Simulation summary

| Crystal | Symmetry | Method | Elastic tensor component C$_{11}$ [GPa] | Elastic tensor component C$_{12}$ [GPa] | Elastic tensor component C$_{13}$ [GPa] | Elastic tensor component C$_{33}$ [GPa] | Elastic tensor component C$_{44}$ [GPa] |
|---|---|---|---|---|---|---|---|
| Ca$_{2}$AgAl$_{3}$ | P6$_{3}$/mmc, #194 | r²SCAN | 127 | 35.7 | 26.3 | 137 | 46.5 |